Computed values

r2SCAN with spin–orbit coupling run on delafossite AgInO2 in R-3m, electrons (remark: The undoped crystal's own electrons and holes change the coefficient by 10 μV/K or more up to 10¹⁹ per cm³ at 900 K, and the second set's often at heavier doping and lower temperature too. Those values hang on the gap, and on giving electrons and holes the same relaxation time. r2SCAN usually makes a gap too narrow. HSE06 gives these bands a gap of 1.61 eV) finished: maximum power factor per unit relaxation time (PF/τ) at room temperature = 2.4 ×10¹⁰ W/(m K² s), maximum power factor per unit relaxation time (PF/τ) at 600 K = 6.6 ×10¹⁰ W/(m K² s), maximum power factor per unit relaxation time (PF/τ) at 900 K = 12 ×10¹⁰ W/(m K² s)
PBEsol with spin–orbit coupling run on tungsten digermanide (WGe2) in I4/mmm finished: λep = 0.40, partial λ of the lowest three phonon branches relative to λ_tot = 63 %, critical temperature for superconductivity = 0.30 K, Tc (anisotropic) = 0.37 K, McMillan superconducting critical temperature = 0.33 K, superconducting transition temperature from the Allen–Dynes formula = 0.34 K
r2SCAN with spin–orbit coupling run on Au2Ba4AsP in P2/m (remark: The undoped crystal's own electrons and holes change the coefficient by 10 μV/K or more up to 10¹⁹ per cm³ at 600 K and up to 10²⁰ at 900 K, and the second set's often at heavier doping and lower temperature too. Those values, of which some even have their sign reversed, hang on the gap, and on giving electrons and holes the same relaxation time. r2SCAN usually makes a gap too narrow. HSE06 gives these bands a gap of 0.93 eV) finished: Seebeck coefficient at zero doping and 600 K with 1/τ(E) ∝ DOS(E) = -543 μV/K, Seebeck coefficient at zero doping and 900 K with 1/τ(E) ∝ DOS(E) = -359 μV/K
r²SCAN run on Al4RaS7 in Pmn21, temp. 600 K finished: frequency below which phonons contribute 50% of κL = 83 cm⁻¹, frequency below which phonons contribute 90% of κL = 347 cm⁻¹
r²SCAN run on SrUO4 in R-3m, at 600 K finished: frequency below which phonons contribute 50% of κL = 80 cm⁻¹, frequency below which phonons contribute 90% of κL = 411 cm⁻¹
r²SCAN run on TaScCa2O6 in P21/m finished: calcium phonon band centre = 208 cm⁻¹, scandium phonon band centre = 293 cm⁻¹, tantalum phonon band centre = 179 cm⁻¹, oxygen phonon band centre = 418 cm⁻¹
HSE run on RhAsTe in P213 finished: electronic contribution to the dielectric constant = 19.4, refractive index = 4.41, refractive index anisotropy (Δn) = 0.000, R (below Eg) = 0.397, high-frequency polarizability α∞ = 12.3 Å³ per formula unit
r2SCAN+rVV10 run on BaB2Se4 in Cc finished: root-mean-square displacement of Ba along one axis at 298 K = 0.144 Å, root-mean-square displacement of B along one axis at 298 K = 0.114 Å, root-mean-square displacement of Se along one axis at 298 K = 0.126 Å
r²SCAN run on SnMnAg2S4 in Pmn21 finished: vib. free energy (50 K) = 31 meV/atom, vib. free energy (100 K) = 25 meV/atom, vib. free energy (200 K) = 2 meV/atom, vib. free energy (298 K) = -31 meV/atom, vib. free energy (600 K) = -176 meV/atom, vib. free energy (1000 K) = -427 meV/atom
r2SCAN+U run on CrAlZnO4 in Imma, temp. 300 K finished: κL ∥ a (within one 100 nm grain) = 15 W m⁻¹ K⁻¹, single-grain lattice thermal conductivity κl (b axis, 100 nm grain) = 15 W m⁻¹ K⁻¹, intragrain lattice thermal conductivity along c for a grain size of 100 nm = 14 W m⁻¹ K⁻¹
r2SCAN with spin–orbit coupling run on InTi2C MAX phase, electrons (remark: The undoped crystal's own electrons and holes change the coefficient by 10 μV/K or more up to 10²¹ per cm³ at 300 K, up to 10²¹ at 600 K and up to 10²¹ at 900 K, and the second set's often at heavier doping and lower temperature too. Those values, of which some even have their sign reversed, hang on the overlap, and on giving electrons and holes the same relaxation time. r2SCAN can close a real gap. HSE06 gives these bands no gap) finished: thermopower S with 1e+18 carriers/cm³ at room temperature = 7 μV/K, thermopower S with 1e+19 carriers/cm³ at room temperature = 7 μV/K, thermopower S with 1e+20 carriers/cm³ at room temperature = 7 μV/K, thermopower S with 1e+21 carriers/cm³ at room temperature = 6 μV/K
r²SCAN run on D022 titanium trialuminide in I4/mmm, temp. 300 K (remark: metallic, and in good metals electrons carry most of the heat; the lattice part leaves out scattering by electrons, so may be too high) finished: electronic thermal conductivity from the Wiedemann–Franz law at room temperature = 77 W m⁻¹ K⁻¹, κL ∥ a (within one 100 nm grain) = 34 W m⁻¹ K⁻¹, single-grain lattice thermal conductivity κl (b axis, 100 nm grain) = 34 W m⁻¹ K⁻¹, intragrain lattice thermal conductivity along c for a grain size of 100 nm = 14 W m⁻¹ K⁻¹
r2SCAN+rVV10 and r2SCAN run on In2GeS in I-42d (remark: signs depend on the cell's orientation) finished: d14 coefficient = 5.6 pC/N, d36 coefficient = 2.7 pC/N
r2SCAN+rVV10 run on Ba7Br2Cl12 in P-6, at 300 K finished: frequency below which phonons contribute 50% of κL = 28 cm⁻¹, frequency below which phonons contribute 90% of κL = 108 cm⁻¹
r²SCAN run on tetragonal diplatinum silicide, temp. 600 K finished: frequency below which phonons contribute 50% of κL = 93 cm⁻¹, frequency below which phonons contribute 90% of κL = 143 cm⁻¹
HSE06 with spin–orbit coupling run on Ta6Ca4O19 in I23, electrons finished: thermopower S with 1e+18 carriers/cm³ at room temperature = -437 μV/K, thermopower S with 1e+19 carriers/cm³ at room temperature = -244 μV/K, thermopower S with 1e+20 carriers/cm³ at room temperature = -87 μV/K, thermopower S with 1e+21 carriers/cm³ at room temperature = -22 μV/K